hexagonal InCuGd (space group P-62m, No. 189), (20-21) facet | DFT-r2SCAN | E_surf: 1.2 J m⁻²
Ca3La3Pt4 (space group Amm2) | r2SCAN+rVV10 | bulk modulus K: 68 GPa
hexagonal Ni3MnGe2 (space group P63/mmc, No. 194), (11-20) facet | DFT-r2SCAN | E_surf: 1.4 J m⁻²
Ti4OsBi2 (space group I4/mcm) | DFT-PBEsol | area-averaged γ of the equilibrium crystal shape (ECS): 1.29 J m⁻² | Wulff area fraction of the main facet family: 47.5 % | flatness of the minimum-surface-energy crystal shape: 1 | elongation of the equilibrium crystal shape: 1.31 | equilibrium morphology sphericity: 0.92 | formation energy at a particle size of 5 nm: -0.113 eV atom⁻¹
orthorhombic CrGdO3 (space group Pnma, No. 62), (100) facet | the study of adsorption in HSE06+D4 (starting from r2SCAN's structures) | H* adsorption energy ΔE_ads (hybrid DFT, HSE06+D4): -0.48 eV
tetragonal HfLaTlO4 (space group P4/nmm, No. 129) | r2SCAN+rVV10 | total magnetic moment per atom: 0.0 μB per atom
cubic Ir7Tc (space group Fm-3m, No. 225) | DFT-r2SCAN | shear modulus of elasticity: 241 GPa | elastic modulus: 595 GPa
monoclinic Nb24TmLa7O72 (space group Cm, No. 8) | DFT-r2SCAN (remark: 4f moments left out) | total magnetic moment per atom: 0.0 μB per atom
monoclinic CrNbSc2C3 (space group C2/m, No. 12), (31-2) facet | DFT-r2SCAN | E_surf: 1.5 J m⁻²
orthorhombic HoB (space group Cmcm, No. 63) | r2SCAN+rVV10 | D_calc: 8.25 g/cc | formation energy ΔE_cp relative to the most competing phases: 42 meV atom⁻¹ | density of states at the Fermi level: 0.57 per eV per atom
lithium niobite (NbLiO2), neutral vacant niobium site (VNb) | DFT-r2SCAN | vacancy-induced change in total magnetic moment: 1 μ_B
Ruddlesden-Popper TiSr2O4 | PBE0 | formation enthalpy: -3.2 eV atom⁻¹; vs observed: formation enthalpy = -2287.4 kJ/mol (298 K)
rock-salt ZrN (space group Fm-3m, No. 225) | DFT-r2SCAN | D_calc: 7.25 g/cc | energy of cohesion: 7.17 eV atom⁻¹ | density of states at the Fermi level: 0.324 per eV per atom; vs observed: density = 7.09 g/cm³ (fcc), cohesive energy = 7.51 eV per atom (cubic, atomization energy from thermochemical data at 298 K)
beta-GaN | r2SCAN+rVV10 | formation enthalpy: -0.7 eV atom⁻¹; vs observed: GaN (P63mc): formation enthalpy = -37.7 kcal/mol (standard heat of formation extracted from N2 equilibrium pressure curve, equilibrium N2 pressure)
Na2CaSi4 (space group R-3m) | r2SCAN+rVV10 | formation enthalpy: -0.2 eV atom⁻¹
wurtzite InN (space group P63mc) | r2SCAN+rVV10 | calculated smallest direct gap: 0.06 eV; vs observed: band gap = 0.7 eV (approximate)
Th3Ga2 (space group P4/mbm) | DFT-r2SCAN | D_calc: 10.20 g/cc | formation energy ΔE_cp relative to the most competing phases: 29 meV atom⁻¹ | energy of cohesion: 5.16 eV atom⁻¹ | density of states at the Fermi level: 1.01 per eV per atom
monoclinic MoCrSr2O6 (space group C2/m, No. 12) | r2SCAN+U | total magnetic moment per atom: 0.0 μB per atom
orthorhombic Nb3B4 (space group Immm, No. 71), (110) facet | DFT-r2SCAN | E_surf: 2.9 J m⁻²
monoclinic CdAg3Mg6 (space group P21/m, No. 11) | DFT-r2SCAN | formation enthalpy: -0.2 eV atom⁻¹
hexagonal TlPt (space group P6/mmm, No. 191), ISPIN = 1 | DFT-r2SCAN | D_calc: 15.17 g/cc | energy of cohesion: 4.03 eV atom⁻¹ | density of states at the Fermi level: 0.271 per eV per atom
Cu2MgIn2S5 (space group Cm), (20-1) surface | r2SCAN+rVV10 | E_surf: 0.7 J m⁻²
orthorhombic Al2Mg28CuNaO32 (space group Cmmm, No. 65) | r2SCANh | calculated bandgap energy: 2.8 eV
hexagonal Nb3AsSe3 (space group P63/m, No. 176) | DFT-r2SCAN | total magnetic moment per atom: 0.0 μB per atom